{"compound": "A-La2O3", "system": "O vacancy, on the O site with 6 La neighbours at a mean 2.73 Å, net spin 0 μB at charge +2 and 1 μB at charge +1, in a metastable form at charge +2", "method": "DFT-HSE06", "configuration-coordinate difference ΔQ between the q = +2 and q = +1 equilibrium geometries [amu^½ Å]": 4.05, "max. atomic displacement, +2/+1 [Å]": 0.23}
{"compound": "monoclinic ZrO2", "space_group": "P21/c, monoclinic", "system": "O-site Te, on the O site with 3 Zr neighbours at a mean 2.09 Å, net spin 0 μB at charge +8 and 1 μB at charge +7", "method": "DFT-r2SCAN", "remark": "it has rearranged away from the named sites; one charge is never the lowest (negative U); an unsure charge correction", "configuration-coordinate difference ΔQ between the q = +8 and q = +7 equilibrium geometries [amu^½ Å]": 7.03, "max. atomic displacement, +8/+7 [Å]": 0.82}
{"compound": "corundum (Al2O3)", "system": "interstitial Co atom, net spin 1 μB at charge 0 and 0 μB at charge -1", "method": "DD-r2SCAN", "remark": "one charge is never the lowest (negative U)", "configuration-coordinate difference ΔQ between the q = 0 and q = -1 equilibrium geometries [amu^½ Å]": 7.51, "max. atomic displacement, 0/-1 [Å]": 0.75}
{"compound": "monoclinic HfO2", "space_group": "P21/c", "system": "interstitial H next to interstitial H, net spin 0 μB at charge +2 and 1 μB at charge +1", "method": "DFT-HSE06", "remark": "one charge is never the lowest (negative U); the pair isn't bound at some charges", "configuration-coordinate difference ΔQ between the q = +2 and q = +1 equilibrium geometries [amu^½ Å]": 2.23, "max. atomic displacement, +2/+1 [Å]": 0.19}
{"compound": "alpha-quartz SiO2", "space_group": "P3221", "system": "B on Si's site next to interstitial H, net spin 1 μB at charge +1 and 0 μB at charge 0", "method": "DFT-HSE06", "configuration-coordinate difference ΔQ between the q = +1 and q = 0 equilibrium geometries [amu^½ Å]": 4.43, "max. atomic displacement, +1/0 [Å]": 0.63}
{"compound": "InGaZnO4", "space_group": "P2/m", "system": "Si on Ga's site next to a vacancy of O, with its cations ordered, on the O site with 1 Ga + 3 In neighbours at a mean 2.15 Å, net spin 0 μB at charge +3 and 1 μB at charge +2", "method": "DD-r2SCAN", "remark": "one charge is never the lowest (negative U); the pair isn't bound at some charges", "configuration-coordinate difference ΔQ between the q = +3 and q = +2 equilibrium geometries [amu^½ Å]": 3.73, "max. atomic displacement, +3/+2 [Å]": 0.18}
{"compound": "wurtzite GaN", "system": "interstitial W atom, net spin 1 μB at charge +3 and 2 μB at charge +2, in a metastable form at charge +2", "method": "HISS", "configuration-coordinate difference ΔQ between the q = +3 and q = +2 equilibrium geometries [amu^½ Å]": 4.68, "max. atomic displacement, +3/+2 [Å]": 0.28}
{"compound": "4H-SiC", "system": "Si-site Ir, on the hexagonal site of Si, net spin 0 μB at charge +1 and 1 μB at charge 0", "method": "HISS", "configuration-coordinate difference ΔQ between the q = +1 and q = 0 equilibrium geometries [amu^½ Å]": 0.67, "max. atomic displacement, +1/0 [Å]": 0.09}
{"compound": "c-Si", "system": "Ta at a substitutional site, net spin 0 μB at charge +1 and 1 μB at charge 0", "method": "DD-r2SCAN", "configuration-coordinate difference ΔQ between the q = +1 and q = 0 equilibrium geometries [amu^½ Å]": 11.57, "max. atomic displacement, +1/0 [Å]": 0.78}
{"compound": "near-interfacial H_i defect in an a-Al2O3/a-InGaZn4O7 stack", "system": "6.9 Å into the amorphous InGaZn4O7 from interface 2, bonded to 1 O at charge +1, bonded to 1 In + 1 Zn at charge -1", "method": "DFT-HSE06", "remark": "one site in one model; one charge is only metastable; the glass itself may hold the carrier; includes a wider rearrangement of the stack; this method missed its lab check; includes rebonding", "configuration-coordinate difference ΔQ between the +1 and -1 charge states [amu^½ Å]": 12.7}
{"compound": "an O vacancy near the interface of Si4O5N2 on Si(001)", "system": "4.3 Å into the amorphous Si4O5N2 from interface 1, at a site bonded to 2 Si", "method": "DFT-HSE06", "remark": "one site in one model; one charge is only metastable; this method missed its lab check; includes rebonding", "configuration-coordinate difference ΔQ between the +1 and 0 charge states [amu^½ Å]": 10.1}
{"compound": "interstitial H in the Si3N4/Si(001) interface region", "system": "0.3 Å into the Si from interface 2, bonded to 1 N at charge +1, bonded to 1 Si at charge -1", "method": "DFT-HSE06", "remark": "one site in one model; a metastable level; the H stays a proton, with its electrons on the stack's own atoms; this method missed its lab check; includes rebonding", "configuration-coordinate difference ΔQ between the 0 and -1 charge states [amu^½ Å]": 9.8}
{"compound": "beta-Si3N4", "system": "N-site As, on the N site with 3 Si neighbours at a mean 1.74 Å, net spin 1 μB at charge +1 and 0 μB at charge 0, in a metastable form at charge +1", "method": "HISS", "remark": "one charge is never the lowest (negative U)", "configuration-coordinate difference ΔQ between the q = +1 and q = 0 equilibrium geometries [amu^½ Å]": 2.92, "max. atomic displacement, +1/0 [Å]": 0.45}
{"compound": "diamond-cubic Ge", "space_group": "Fd-3m, cubic", "system": "Au at a substitutional site, net spin 0 μB at charge -1 and 1 μB at charge -2", "method": "DFT-HSE06", "remark": "the spin is unsure", "configuration-coordinate difference ΔQ between the q = -1 and q = -2 equilibrium geometries [amu^½ Å]": 2.43, "max. atomic displacement, -1/-2 [Å]": 0.09}
{"compound": "interstitial H near the interface of SiO2 on the polar faces of 4H-SiC", "system": "4.1 Å into the amorphous SiO2 from interface 2, the C face, (000-1), of 4H-SiC against SiO2, bonded to 1 O at charge +1, bonded to 1 Si at charge -1", "method": "DFT-HSE06", "remark": "one site in one model; this method missed its lab check; includes rebonding", "configuration-coordinate difference ΔQ between the +1 and -1 charge states [amu^½ Å]": 6.0}
{"compound": "β-Ga2O3", "system": "Ga-site Pt, on the Ga site with 6 O neighbours at a mean 2.00 Å, net spin 0 μB at charge +1 and 1 μB at charge 0", "method": "DFT-HSE06", "configuration-coordinate difference ΔQ between the q = +1 and q = 0 equilibrium geometries [amu^½ Å]": 2.27, "max. atomic displacement, +1/0 [Å]": 0.28}